Calculated properties

palmierite-type Ba3Nb2O8, +1% (0001) biaxial strain by r²SCAN => ε⊥ (normal to the (0001) plane) -0.665 %